Simulation summary

At the r2SCAN+rVV10 level, a neutral Cu-on-Ga antisite in Cu9ZnGa2 (space group P4/mmm) (48-atom cell, from the pure elements) shows a formation enthalpy of 0.39 eV.
According to HSE06, ScInSnF6 (space group P3) has a computed minimum direct band gap of 4.422 eV.
According to r²SCAN, a neutral Sc-on-Sb antisite in Sc6Sb2As3Te (space group C2/m) (36-atom cell) has an average outward displacement of the defect's nearest neighbors of 0.177 Å and a maximum change in position of a host atom of 0.458 Å.
According to r²SCAN, Re substituting for In in zinc-blende InP (space group F-43m) (1 in 16) has a cell length a of 5.872 Å, a mean distance between the dopant and its 4 nearest neighbours of 2.310 Å and a relative change in mean atomic volume of -1.677 %.
According to rVV10, S replacing Se (6-fold site) in Sb2Se2Te (space group R3m) (1 in 14) has a computed largest gap near E_F of 0.285 eV and a computed occupied-unoccupied gap of 0.285 eV.
At the r²SCAN level, the Ti2Ta2Zn (0 1 0) surface (space group Fmmm) (4.3 Å film) shows a surface energy per unit area of 2.01 J/m².
According to LDA, a neutral In vacancy (site 2 of 4) in In4Ga4SSe7 (space group Cm) (48-atom cell) (remark: doubtful) has a net magnetic moment of the simulation cell (spin only) of 0.106 μB and a maximum site-projected spin moment of 0.041 μB.
At the PBEsol level, V4Cr4Mo (space group Cm) shows an average DOS within approximately ±0.4 eV of the Fermi level of 0.776 states/eV per atom and a mixing energy relative to V4Mo5 and V4Cr5 in the C2/m structure of 18.70 meV per atom.
At the r²SCAN level, the (100) surface of Ba2Sc2Sb2P (space group I4/mmm) (7.4 Å film) shows an average DOS within approximately ±0.2 eV of the Fermi level of 0.597 states/eV per atom.
At the PET-OMat-S (machine-learned potential) level, a neutral vacant Au site (site 2 of 4) in Au3CuSn4 (space group P-3m1) (48-atom cell, from the pure elements) shows a formation enthalpy of 0.74 eV.
At the PBEsol level, Fe replacing Cu in SrCuIn3 (space group I4mm) (1 in 5) (remark: doubtful) shows a net magnetic moment of the simulation cell (spin only) of 2.088 μB.
According to r2SCAN-L, MgY2ScC (space group P4/mmm) has an average DOS within approximately ±0.4 eV of the Fermi level of 0.884 states/eV per atom.